- atomic H coadsorbed with a pre-existing CO adlayer (3.6 nm⁻²) on Si-terminated CoSi₂(111), surface cell area 1.12 nm²: RPBE//rev-vdW-DF2 (remark: the same calculation in rev-vdW-DF2 missed its lab check on clean surfaces) formation energy E_f with respect to gaseous H₂ -0.04 eV, ΔE_ads relative to the clean surface (positive = weaker adsorption) 0.23 eV
- Ge(001)-(2×1):H surface, band of the rock of GeH2 bonded to two Ge (one mode per cell) at the reacting site before the step H* + H* → H2(g) (with both atoms from the first of two neighbouring top atoms that aren't dimerised (GeH-H and GeH-H); each site atom also has an outer H), cell area 2.6 nm²: PBEsol (remark: not checked against measurements) infrared band strength per cell for out-of-plane polarisation 0.0 km/mol
- gas-phase insertion pathway from SiH₄ + GeH₂ to GeH₃SiH₃: CCSD(T)//ωB97X-D3(BJ) enthalpy change of the reaction at 298 K -176.9 kJ/mol
- clean Si(001)-(2×1) surface, band of the As-H stretch of AsH2 bonded to Si (2 modes per cell) at the reacting site after the step AsH3(g) → AsH2* + H* (at the two atoms of one dimer (bare Si and bare Si)), cell area 2.4 nm²: r²SCAN+rVV10 (remark: the product may have lower forms) average bond length for the stretching mode 1.526 Å, interatomic force constant along the bond axis, from the Cartesian Hessian 16.2 eV/Å²
- gas-phase dissociation MoCp2(OMe)2 → MoCp(OMe)2 + Cp: B2GP-PLYP-D3(BJ)//ωB97X-D3(BJ) (remark: not checked against measurements) bond dissociation energy at 0 K 2.70 eV
- grain boundary diffusion of Bi along the Σ5 (310)[001] symmetric tilt grain boundary in fcc Cu: r2SCAN (remark: this method missed its lab check; may depend on the cell's width) energy of interstitial or interstitialcy Bi above the most favourable Bi configuration there 0.32 eV
- Y interstitial in a-Si₄O₅N₂, q = +2, EF = Eg/2 above the VBM, average of the lowest-energy sites of all cells: r2SCAN (remark: not checked against measurements; a learned potential made the glass) dissolution energy relative to bulk Y -0.46 eV, solution energy relative to a free Y atom -4.58 eV
- gaseous VOCl2, name: dichlorooxovanadium: ωB97M-V//ωB97X-D3(BJ) ΔE for cation relaxation from the neutral equilibrium structure -0.40 eV, energy of the relaxed anion relative to the anion at the neutral geometry -0.36 eV
- decomposition of surface-bound CH₃N to surface-bound CH₃ and nitrogen adatom on Ru(101̄1): rev-vdW-DF2 carbon-nitrogen distance in the activated complex (bond being broken) 2.04 Å, magnitude of the TS imaginary frequency with the slab atoms held fixed 576 cm-1, Q_ads^TS (Bader, net) -0.80 e, ZPE correction to Ea,fwd -0.14 eV
- organosilicate glass (SiCOH) in porous form (methyl:Si = 2:3, cell formula Si₂₇C₁₈O₄₅H₅₄), one He atom, at the limiting aperture of a single model cell, centered 2.95 Å from the closest atom of the undeformed glass, with a nearest contact of 2.96 Å from diffusant He to network H: PBE0-D3(BJ) on r²SCAN+rVV10 geometries (remark: not checked against measurements; the glass is a bond-switching model) energy barrier for permeation from the gas phase to the highest saddle point on the most favourable path through the glass -0.02 eV, migration barrier from the lowest-energy site to the highest saddle point on the most favorable path through the glass 0.01 eV
- LiPt7 (space group Fm-3m), r2SCAN structure: PBEsol Sharvin conductance per unit area through the (001) plane 1.42 ×10¹⁵ S/m², Sharvin conductance per unit area through the (110) plane 1.42 ×10¹⁵ S/m², Sharvin conductance per unit area through the (111) plane 1.34 ×10¹⁵ S/m²
- gas-phase ion-pair formation e⁻ + HfEtCl2 → HfEtCl⁺ (rearranged) + Cl⁻ + e⁻: B2GP-PLYP-D3(BJ)//ωB97X-D3(BJ) (remark: not checked against measurements) reaction threshold energy from thermochemistry at 0 K 8.28 eV